[r²SCAN] Rh7Pt3 (C2/m): shear modulus = 139 GPa, Young's modulus = 358 GPa, Poisson ratio = 0.29, density = 15.3 g/cm³, hydrostatic bulk modulus = 281 GPa, universal anisotropy index = 0.23
[r²SCAN] Cr5Ge3 (I4/mcm, no. 140): shear modulus = 53.4 GPa, Young's modulus = 132 GPa, Poisson ratio = 0.23, density = 6.74 g/cm³, hydrostatic bulk modulus = 82.4 GPa, universal anisotropy index = 0.15
[r²SCAN] SrLa2ThN4 (Fmm2, no. 42): field gradient Vzz (Sr) = 8.94 ×10²¹ V/m², field gradient's asymmetry (Sr) = 0.20, quadrupole coupling size (Sr) = 65.9 MHz, highest NQR line (Sr) = 10.9 MHz, field gradient Vzz (La) = -2.59 ×10²¹ V/m², field gradient's asymmetry (La) = 0.79
[r2SCAN+U+rVV10] CrI2F2 (Cmmm): states at Fermi level with spin-orbit coupling = 0.19 per eV per atom